* InGaZnO4 (amorphous, quench rate = 3 K/ps), O atom (neighbours Ga at 1.86 Å (which has 4 O), Zn at 1.94 Å (4 O), In at 2.09 Å (5 O)), defect-free, melt-quenched sample 1, broadened by 1 eV, energy scale aligned to the experimental peak of ZnO: r2SCAN with half a core hole (remark: not checked against measurements; a learned potential made the glass) peak absorption cross section at the oxygen K edge (1st peak out of 4) 0.99 Mb, absolute height of the 2nd of 4 peaks in the oxygen K-edge absorption spectrum 1.03 Mb, σ_abs at the 3rd of 4 O K-edge peaks 0.55 Mb, photoabsorption cross-section σ at O K-edge peak 4 of 4 0.53 Mb